With LDA, we obtain for tetragonal Ru$_{2}$CoAl$_{3}$ [#129] (remark: doubtful: it includes the strain energy of another functional's geometry) a formation energy per atom of -0.65 eV per atom.
With MACE-MPA-0 (machine-learned potential), we obtain for RbSnSe2S [No. 2] a formation energy per atom of -0.69 eV per atom.
With r2SCAN+rVV10, we obtain for orthorhombic GeS [Pnma] a formation energy per atom of -0.33 eV per atom. Experimentally, GeS (Pnma) has a formation enthalpy of -69 kJ/mol (298 K).
Calculations on η-Ti$_{4}$Cu$_{2}$O with r2SCAN+D3(BJ) yield a formation energy per atom of -1.00 eV per atom.
Calculations on tetragonal YAgIn$_{5}$ [#123] with LDA (remark: doubtful: it includes the strain energy of another functional's geometry) yield a formation energy per atom of -0.26 eV per atom.
Calculations on hexagonal TiCo$_{6}$Sn$_{6}$ [#191] with r²SCAN (remark: doubtful) yield a formation energy per atom of 0.04 eV per atom.
Calculations on rhombohedral Cu$_{2}$Ni$_{3}$Ge$_{2}$ [#166] with r2SCAN+rVV10 yield a formation energy per atom of -0.14 eV per atom.
With r²SCAN, we obtain for monoclinic Nb$_{2}$CoRuAl [#15] a formation energy per atom of -0.22 eV per atom.
With GGA-PBEsol, we obtain for tetragonal ScMnGe [#139] a formation energy per atom of -0.57 eV per atom.
With vdW-DF2, we obtain for tetragonal Sc$_{5}$Ir$_{4}$In [#123] (remark: doubtful: it includes the strain energy of another functional's geometry) a formation energy per atom of -0.96 eV per atom.
With r²SCAN, we obtain for orthorhombic BaGeAsP [#24] a formation energy per atom of -0.71 eV per atom.
Calculations on hexagonal Sr$_{5}$Ca [#189] with GGA-PBEsol yield a formation energy per atom of 0.01 eV per atom.